Simulation summary

Q: What does r2SCAN give for the (101) facet of NdRh2P2 [P4/nmm, #129] (terminated by P over Rh)?
A: The perpendicular relaxation of the outermost phosphorus atoms away from the slab's central plane is -0.30 Å.

Q: What does r2SCAN with HSE06 band edges give for a Ca-on-Ge antisite defect in triclinic CaGe2O5 (site 1a: 0 0 0)?
A: The trap level E_t − E_v (-/2-) is 2.12 eV and the trap depth E_c − E_t (-/2-) is 2.50 eV.

Q: What does DD-RSH-CAM give for a N-on-Br antisite defect in thorium nitride bromide [P4/nmm, #129] (remark: further charges may be stable)?
A: The trap level E_t − E_v (+/0) is 1.71 eV, the trap depth E_c − E_t (+/0) is 2.44 eV, the trap level E_t − E_v (0/2-) is 2.92 eV and the trap depth E_c − E_t (0/2-) is 1.23 eV.

Q: What does r2SCAN give for the (010) surface of La2Pt3Ge [Pmm2] (ending in LaPtGe over LaPt2 and, on the other side, ending in LaPt2 over LaPtGe)?
A: The average surface energy is 1.24 J/m² and the half the trace of the mean surface stress tensor (tensile positive) is 1.3 N/m.

Task: estimate the PBE0 result for an Al–Li defect pair (Al_Hf–Li_i) in monoclinic hafnium(IV) oxide [P21/c, #14] (remark: some electrons of Al_Hf–Li_i(-1) may be the host's own).
Answer: binding energy (Al_Hf^{-} + Li_i^{0} -> (Al_Hf–Li_i)^{-}, energy released on pairing) 0.92 eV

Task: estimate the r2SCAN result for the (010) surface of Ba2Cu3P4 [Ibam] (ending in half a plane of Cu over Ba).
Answer: perpendicular relaxation of the outermost copper atoms away from the slab's central plane -0.54 Å

Task: estimate the r2SCAN result for the (010) facet of MgRuO4 [P2/c, #13] (terminated by 4 O over 2 Ru).
Answer: scalar surface stress ½ Tr f (positive if tensile) -0.6 N/m

Q: What does PBE0 give for a N–Y defect pair (N_O–Y_Ge) in alpha-quartz germanium(IV) oxide (remark: N_O–Y_Ge can rearrange into a lower defect; Y_Ge can rearrange into a lower defect)?
A: The binding energy (N_O^{0} + Y_Ge^{0} -> (N_O–Y_Ge)^{0}, energy released on pairing) is 1.23 eV, the binding energy (N_O^{0} + Y_Ge^{-} -> (N_O–Y_Ge)^{-}, energy released on pairing) is -0.47 eV and the binding energy (N_O^{-} + Y_Ge^{-} -> (N_O–Y_Ge)^{2-}, energy released on pairing) is -0.59 eV.

Task: estimate the HSE06 result for a Se-on-Cd antisite defect in Cd2ZnSe3 [Imm2, #44].
Answer: trap level E_t − E_v (2+/+) 0.08 eV, trap depth E_c − E_t (2+/+) 1.63 eV, trap level E_t − E_v (+/0) 0.43 eV and trap depth E_c − E_t (+/0) 1.28 eV

Task: estimate the r2SCAN result for the (110) surface of Mg2SnGeN4 [Pmn21] (ending in SnN over Mg, from the bulk band edges).
Answer: E_vac − E_VBM 4.96 eV

Q: What does r2SCAN+rVV10 with HSE06 band edges give for a Cd vacancy in HgCd2Te3 [Cmc21, #36] (at the chemical potential limit most favorable to the defect) (remark: further charges may be stable)?
A: The defect formation energy at the valence band maximum (q = -2) is 2.07 eV.

Q: What does r2SCAN with HSE06 band edges give for Ba on K's site in KZr(HPO4)(PO4) [P2/c] (site 2e at 0 0.02 0.25, in the growth that favours it most) (remark: further charges may be stable)?
A: The defect formation energy at the valence band maximum (q = +1) is -2.53 eV and the defect formation energy at the valence band maximum (q = 0) is 2.32 eV.

Q: What does r2SCAN with HSE06 band edges give for a N substitutional on O in Ba2Ti4O9F2 [C2/m, #12] (Wyck. 4i, x/a = 0.35, y/b = 0, z/c = 0.44)?
A: The no-phonon line energy for electron trapping by the defect in charge state 0 is 2.16 eV, the relaxation energy for electron capture in charge state 0 is 1.17 eV, the ⟨ħω⟩ (e⁻ capture, initial q = 0) is 64 meV, the lower-bound Huang-Rhys factor for capture of an electron by the defect with charge 0 is 18.3, the classical barrier for nonradiative electron capture in the 0 charge state is 0.21 eV and the peak emission energy E_em for electron capture at charge 0 (if radiative) is 0.98 eV.

Task: estimate the r2SCAN result for the (11-20) facet of Sc4NiPt2Zn [R-3m, #166] (terminated by Sc4NiPt2Zn over Sc4NiPt2Zn).
Answer: scalar surface stress ½ Tr f (positive if tensile) 2.0 N/m

Q: What does r2SCAN give for gallium dissolved at low concentration in Sc4GeS2 [Cmcm, #63] (remark: it replaces Ge; with a chemical potential of -2.45 eV for the replaced atom)?
A: The solution energy relative to the elemental solute is -1.67 eV.

Task: estimate the r2SCAN with HSE06 band edges result for a B vacancy in boron subphosphide [R-3m, #166] (18h position, fractional coordinates 0.1, 0.9, 0.38).
Answer: trap level E_t − E_v (-/2-) 3.02 eV and trap depth E_c − E_t (-/2-) 0.19 eV

Task: estimate the r2SCAN with HSE06 band edges result for an O vacancy in Bi2ZnZrO6 [R3, #146] (at (0.1, 0.73, 0.28) on the 9b Wyckoff position) (remark: further charges may be stable).
Answer: zero-phonon line energy E_ZPL for capture of a hole by the defect with charge 0 2.49 eV, relaxation energy E_rel (hole capture, initial charge 0) 0.83 eV, average phonon energy for hole capture in charge state 0 40 meV, classical nonradiative hole-trapping barrier (defect charge 0 before capture) 0.84 eV, luminescence band maximum for radiative capture of a hole by the defect with charge 0 1.66 eV and photoluminescence linewidth at 300 K for recombination of a valence-band hole with the defect in charge state 0 0.53 eV

Q: What does r2SCAN+rVV10 with HSE06 band edges give for a S-on-Se antisite defect in Cd2ZnSe2S [Cmc21, #36] (at the chemical potential limit most favorable to the defect)?
A: The midgap formation energy is 0.04 eV.

Q: What does r2SCAN give for the (10-10) facet of Cr3N2 [R-3c, #167] (terminated by Cr3N2 over Cr3N2)?
A: The scalar surface stress ½ Tr f (positive if tensile) is 0.1 N/m.

Q: What does r2SCAN with HSE06 band edges give for a Cr substitutional on Y in RbYO2 [R-3m, #166] (at the chemical potential limit most favorable to the defect)?
A: The midgap formation energy is 1.16 eV.

Task: estimate the r2SCAN with HSE06 band edges result for a F substitutional on O in silver aluminium oxide [Pna21, #33] (Wyckoff 4a, (x, y, z) = (0.12, 0.17, 0.44), μ_i fixed by the compound's decomposition products).
Answer: defect formation energy at the valence band maximum (q = +1) -0.33 eV and defect formation energy at the valence band maximum (q = 0) 1.99 eV

Q: What does r2SCAN+rVV10 give for the (110) facet of Ba4Bi3 [I-43d, #220] (terminated by half a plane of Ba over Bi)?
A: The perpendicular relaxation of the outermost barium atoms away from the slab's central plane is -0.41 Å.

Task: estimate the r2SCAN with HSE06 band edges result for Ba2SrWO6 [R-3, #148] (remark: only lower bounds).
Answer: p-type pinning energy E_pin(p) − E_VBM 1.87 eV and n-type Fermi-level limit below the conduction band edge -0.13 eV

Q: What does r2SCAN with HSE06 band edges give for an O vacancy in Ca2BiVO6 [Cmc21, #36] (8b lattice site, (x, y, z) = (0.15, 0.5, 0.75), growth limit where this defect forms most easily) (remark: further charges may be stable)?
A: The midgap formation energy is 1.68 eV.